Task: estimate the r2SCAN+rVV10 result for the etch step (*O)SiF3 + HF(g) + NH3(g) → *OH + NH3(g) + SiF4(g) (HF breaking the last Si-O back bond, with NH3 as the proton's relay; once the site has reacted with 1 HF) on α-quartz SiO2(0001) surface with 9.7 F atoms/nm² (1.44 nm² cell) (remark: not checked against measurements).
Answer: co-adsorption energy of the two reactant molecules (negative if bound) -0.94 eV, ΔE_rxn with reactants and products at infinite separation -0.09 eV, energy change on forming the adsorbed products from the separated reactants -1.42 eV and ΔE for desorbing both volatile reaction products 1.33 eV

Task: estimate the r2SCAN+rVV10 result for the reaction N-SiH2Cl* + NH3 + NH3 → N-SiH2(NH2)* + NH3·HCl (co-reactant's ligand exchange; following N-H* + SiH2Cl2 → N-SiH2Cl* + HCl; the grafted Si is bonded to one NH of the surface) on β-Si3N4(0001) with 6.0 NH2 and 6.0 NH per nm² (1.50 nm² cell) (remark: not checked against measurements).
Answer: co-adsorption energy of both molecules before reaction, negative if bound -0.67 eV and pre-desorption reaction energy, from separated reactants to adsorbed products -0.63 eV

Q: What does r2SCAN+rVV10 give for the etch step (*Ge)2(*GeH)Ge(SH) + HF(g) + HF(g) → (*Ge)(*GeH)GeF(SH) + *GeH + HF(g) (HF breaking the Ge-Ge back bond, with a second HF as the proton's relay) on Ge(100)-(2×1) bearing one H and one SH per dimer, with the SH groups lined up along one side of the row (at a site where one Ge atom starts bonded to S at 2.26, Ge at 2.45, Ge at 2.46, Ge at 2.50 Å, 1.28 nm² cell) (remark: not checked against measurements)?
A: The co-adsorption energy of both molecules before reaction (negative if bound) is -1.04 eV, the ΔE (separated reactants → separated products) is 0.43 eV, the ΔE (separated reactants → separated products, best site) is 0.13 eV and the energy of the adsorbed product state with respect to the separated reactants is -0.09 eV.

Q: What does r2SCAN+rVV10 give for the etch step (*Si)3CH + HF(g) + HF(g) → (*Si)3CF + HF(g) + H2(g) (HF replacing H, with a second HF as the proton's relay) on 4H-SiC(000-1):H (1 H per top C) (0.98 nm² cell) (remark: not checked against measurements; on the hexagonally stacked one of this polytype's two terraces)?
A: The co-adsorption energy of the two reactant molecules (negative if bound) is -0.59 eV and the ΔE_rxn with reactants and products at infinite separation is 1.38 eV.